DFT results

SiH4 adsorbed on amorphous SiO2 with 4.1 OH per nm² (1.45 nm² cell) was studied in transition-state theory on HSE06-D3(BJ)//r2SCAN+rVV10 (remark: not checked against measurements; one patch of a glass that a learned potential made; the slab has a lower form), where its Arrhenius parameter E_a of molecular desorption at 250 °C equals 0.30 eV, its lg(k_des/s⁻¹), molecular desorption, T = 150 °C equals 10.6, its lg(k_des/s⁻¹), molecular desorption, T = 250 °C equals 11.3, its lg(k_des/s⁻¹), molecular desorption, T = 350 °C equals 11.7 and its lg(k_des/s⁻¹), molecular desorption, T = 450 °C equals 12.0.
Phenol adsorbed on bare (110) face of tungsten (A = 1.13 nm² per cell) was studied in transition-state theory on r2SCAN+rVV10, where its Arrhenius parameter E_a of molecular desorption at 250 °C equals 3.19 eV, its log10 of the frequency factor for molecular desorption in s⁻¹ at 250 °C equals 19.0, its lg(k_des/s⁻¹), molecular desorption, T = 150 °C equals -19.0, its lg(k_des/s⁻¹), molecular desorption, T = 250 °C equals -11.7, its lg(k_des/s⁻¹), molecular desorption, T = 350 °C equals -6.8 and its lg(k_des/s⁻¹), molecular desorption, T = 450 °C equals -3.3.
AsH3 adsorbed on a-Si3N4 with 4.3 NH2/nm² and 4.3 NH/nm² (A = 1.16 nm² per cell) was studied in transition-state theory on HSE06-D3(BJ)//r2SCAN+rVV10 (remark: not checked against measurements; one patch of a glass that a learned potential made; the slab has a lower form), where its Arrhenius parameter E_a of molecular desorption at 250 °C equals 0.39 eV, its lg(k_des/s⁻¹), molecular desorption, T = 150 °C equals 10.2, its lg(k_des/s⁻¹), molecular desorption, T = 250 °C equals 11.1, its lg(k_des/s⁻¹), molecular desorption, T = 350 °C equals 11.7 and its lg(k_des/s⁻¹), molecular desorption, T = 450 °C equals 12.1.
Within transition-state theory on r2SCAN+rVV10, tetrakis(dimethylamido)hafnium adsorbed on a full inhibitor layer of thiophene (bound by thiophene → C4H4S*; 2.5 per nm²), less one molecule per cell, on bare (0001) face of ruthenium (A = 1.57 nm² per cell) (remark: not checked against measurements; with estimated vibrations) is found to have an Arrhenius parameter E_a of molecular desorption at 250 °C of 1.76 eV, a log10 of the frequency factor for molecular desorption in s⁻¹ at 250 °C of 23.6, a lg(k_des/s⁻¹), molecular desorption, T = 150 °C of 2.6, a lg(k_des/s⁻¹), molecular desorption, T = 250 °C of 6.7 and a lg(k_des/s⁻¹), molecular desorption, T = 350 °C of 9.4.
Within transition-state theory on r2SCAN+rVV10, RuO4 adsorbed on a full inhibitor layer of acetylacetone (enol) (bound by Hacac → C5H7O2* + ½ H2; 2.7 per nm²) on bare (111) face of copper (A = 1.48 nm² per cell) (remark: not checked against measurements; the inhibitors move aside, over an unknown barrier; with estimated vibrations) is found to have an Arrhenius parameter E_a of molecular desorption at 250 °C of 4.04 eV, a log10 of the frequency factor for molecular desorption in s⁻¹ at 250 °C of 17.0, a lg(k_des/s⁻¹), molecular desorption, T = 150 °C of -31.1, a lg(k_des/s⁻¹), molecular desorption, T = 250 °C of -21.9 and a lg(k_des/s⁻¹), molecular desorption, T = 350 °C of -15.7.
MoCl5 adsorbed on a full inhibitor layer of hexanethiol (bound by HexSH + OH* → C6H13S* + H2O; 4.5 per nm²), less one molecule per cell, on amorphous Al2O3 with 7.2 OH per nm² (1.11 nm² cell) was studied in transition-state theory on HSE06-D3(BJ)//r2SCAN+rVV10 (remark: not checked against measurements; one patch of a glass that a learned potential made; the slab has a lower form; with estimated vibrations), where its Arrhenius parameter E_a of molecular desorption at 400 °C equals 0.76 eV, its lg(k_des/s⁻¹), molecular desorption, T = 250 °C equals 9.2, its lg(k_des/s⁻¹), molecular desorption, T = 400 °C equals 10.8 and its lg(k_des/s⁻¹), molecular desorption, T = 550 °C equals 11.9.
Within transition-state theory on rev-vdW-DF2//r2SCAN+rVV10, butanethiol adsorbed on hydroxylated rutile SnO2(110), with 4.7 terminal OH and 4.7 bridging OH per nm² (A = 1.29 nm² per cell) (remark: not checked against measurements; sensitive to the slab's thickness) is found to have an Arrhenius parameter E_a of molecular desorption at 250 °C of 0.49 eV, a lg(k_des/s⁻¹), molecular desorption, T = 150 °C of 11.3 and a lg(k_des/s⁻¹), molecular desorption, T = 250 °C of 12.4.
Pyridine adsorbed on amorphous HfO2 with 6.7 OH per nm² (1.19 nm² cell) was studied in transition-state theory on ωB97M-V//r2SCAN+rVV10 (remark: not checked against measurements; one patch of a glass that a learned potential made), where its Arrhenius parameter E_a of molecular desorption at 250 °C equals 1.34 eV, its lg(k_des/s⁻¹), molecular desorption, T = 150 °C equals 1.0, its lg(k_des/s⁻¹), molecular desorption, T = 250 °C equals 4.1, its lg(k_des/s⁻¹), molecular desorption, T = 350 °C equals 6.2 and its lg(k_des/s⁻¹), molecular desorption, T = 450 °C equals 7.6.
Aniline adsorbed on bare WC(0001), ending in W (A = 0.88 nm² per cell) was studied in transition-state theory on r2SCAN+rVV10 (remark: not checked against measurements), where its Arrhenius parameter E_a of molecular desorption at 250 °C equals 3.31 eV, its log10 of the frequency factor for molecular desorption in s⁻¹ at 250 °C equals 19.4, its lg(k_des/s⁻¹), molecular desorption, T = 150 °C equals -20.0, its lg(k_des/s⁻¹), molecular desorption, T = 250 °C equals -12.4, its lg(k_des/s⁻¹), molecular desorption, T = 350 °C equals -7.3 and its lg(k_des/s⁻¹), molecular desorption, T = 450 °C equals -3.7.
Butylamine adsorbed on bare (110) face of molybdenum (A = 1.12 nm² per cell) was studied in transition-state theory on r2SCAN+rVV10, where its Arrhenius parameter E_a of molecular desorption at 250 °C equals 1.59 eV, its log10 of the frequency factor for molecular desorption in s⁻¹ at 250 °C equals 17.9, its lg(k_des/s⁻¹), molecular desorption, T = 150 °C equals -1.1, its lg(k_des/s⁻¹), molecular desorption, T = 250 °C equals 2.6, its lg(k_des/s⁻¹), molecular desorption, T = 350 °C equals 5.0 and its lg(k_des/s⁻¹), molecular desorption, T = 450 °C equals 6.7.
Within transition-state theory on rev-vdW-DF2//r2SCAN+rVV10, tetrakis(dimethylamido)hafnium adsorbed on a full inhibitor layer of aniline (bound by aniline → C6H6N* + H*; 4.5 per nm²), less one molecule per cell, on clean TiSi2(001) with the C54 structure (A = 1.57 nm² per cell) (remark: not checked against measurements; other bonds change too; the slab has a lower form; with estimated vibrations) is found to have an Arrhenius parameter E_a of molecular desorption at 250 °C of 0.68 eV, a lg(k_des/s⁻¹), molecular desorption, T = 150 °C of 11.0 and a lg(k_des/s⁻¹), molecular desorption, T = 250 °C of 12.6.
Within transition-state theory on r2SCAN+rVV10, bis(cyclopentadienyl)ruthenium adsorbed on a full inhibitor layer of butanal (bound by butanal → C4H7O* + ½ H2; 5.6 per nm²) on bare (100) face of TiN (A = 1.78 nm² per cell) (remark: not checked against measurements; with estimated vibrations) is found to have an Arrhenius parameter E_a of molecular desorption at 250 °C of 0.51 eV, a log10 of the frequency factor for molecular desorption in s⁻¹ at 250 °C of 16.3, a lg(k_des/s⁻¹), molecular desorption, T = 150 °C of 10.2, a lg(k_des/s⁻¹), molecular desorption, T = 250 °C of 11.4 and a lg(k_des/s⁻¹), molecular desorption, T = 350 °C of 12.1.
Within transition-state theory on HSE06-D3(BJ)//r2SCAN+rVV10, (cyclopentadienyl)tris(dimethylamido)hafnium adsorbed on amorphous WO3 with 4.1 OH per nm² (a model of tungsten's native oxide) (1.46 nm² cell) (remark: not checked against measurements; one patch of a glass that a learned potential made) is found to have an Arrhenius parameter E_a of molecular desorption at 250 °C of 1.40 eV, a lg(k_des/s⁻¹), molecular desorption, T = 150 °C of 4.9, a lg(k_des/s⁻¹), molecular desorption, T = 250 °C of 8.1, a lg(k_des/s⁻¹), molecular desorption, T = 350 °C of 10.2 and a lg(k_des/s⁻¹), molecular desorption, T = 450 °C of 11.8.
HfCl4 adsorbed on a full inhibitor layer of pyridine (bound by pyridine + H* → C5H6N*; 1.4 per nm²) on amorphous TiO2 with 4.1 OH per nm² (1.46 nm² cell) was studied in transition-state theory on r2SCAN+rVV10 (remark: not checked against measurements; one patch of a glass that a learned potential made; the reference layer relaxed to a lower form; with estimated vibrations), where its Arrhenius parameter E_a of molecular desorption at 250 °C equals 1.64 eV, its log10 of the frequency factor for molecular desorption in s⁻¹ at 250 °C equals 17.8, its lg(k_des/s⁻¹), molecular desorption, T = 150 °C equals -1.7, its lg(k_des/s⁻¹), molecular desorption, T = 250 °C equals 2.0 and its lg(k_des/s⁻¹), molecular desorption, T = 350 °C equals 4.6.
Within transition-state theory on HSE06-D3(BJ)//r2SCAN+rVV10, HfCl4 adsorbed on Mo native oxide, modeled as a-MoO3 with 4.1 OH/nm² (A = 1.46 nm² per cell) (remark: not checked against measurements; one patch of a glass that a learned potential made) is found to have an Arrhenius parameter E_a of molecular desorption at 250 °C of 0.97 eV, a lg(k_des/s⁻¹), molecular desorption, T = 150 °C of 5.7, a lg(k_des/s⁻¹), molecular desorption, T = 250 °C of 7.9, a lg(k_des/s⁻¹), molecular desorption, T = 350 °C of 9.4 and a lg(k_des/s⁻¹), molecular desorption, T = 450 °C of 10.4.
Within transition-state theory on r2SCAN+rVV10, MoCl5 adsorbed on a full inhibitor layer of bis(dimethylamino)dimethylsilane (bound by SiMe2(NMe2)2 + H* → SiC4H12N* + C2H7N; 1.4 per nm²) on Cu2O(100) with 5.6 bridging OH per 100 Å² (model for the native oxide on copper) (A = 1.43 nm² per cell) (remark: not checked against measurements; with estimated vibrations) is found to have an Arrhenius parameter E_a of molecular desorption at 400 °C of 2.49 eV, a log10 of the frequency factor for molecular desorption in s⁻¹ at 400 °C of 16.9, a lg(k_des/s⁻¹), molecular desorption, T = 250 °C of -7.1, a lg(k_des/s⁻¹), molecular desorption, T = 400 °C of -1.8 and a lg(k_des/s⁻¹), molecular desorption, T = 550 °C of 1.6.
Tricarbonyl(trimethylenemethane)ruthenium adsorbed on a full inhibitor layer of acetic acid (bound by AcOH + OH* → C2H3O2* + H2O; 4.5 per nm²), less one molecule per cell, on hydroxylated monoclinic ZrO2(-111), with 4.5 bridging OH per nm² (1.33 nm² cell) was studied in transition-state theory on optB88-vdW//r2SCAN+rVV10 (remark: not checked against measurements; with estimated vibrations), where its Arrhenius parameter E_a of molecular desorption at 250 °C equals 0.93 eV, its lg(k_des/s⁻¹), molecular desorption, T = 150 °C equals 6.5, its lg(k_des/s⁻¹), molecular desorption, T = 250 °C equals 8.6 and its lg(k_des/s⁻¹), molecular desorption, T = 350 °C equals 10.0.
Within transition-state theory on optB88-vdW//r2SCAN+rVV10, SiH3Cl adsorbed on bare Ge(100), with buckled dimers (p(2×2)) (1.28 nm² cell) (remark: not checked against measurements) is found to have an Arrhenius parameter E_a of molecular desorption at 250 °C of 0.37 eV, a lg(k_des/s⁻¹), molecular desorption, T = 150 °C of 10.7, a lg(k_des/s⁻¹), molecular desorption, T = 250 °C of 11.6, a lg(k_des/s⁻¹), molecular desorption, T = 350 °C of 12.1 and a lg(k_des/s⁻¹), molecular desorption, T = 450 °C of 12.5.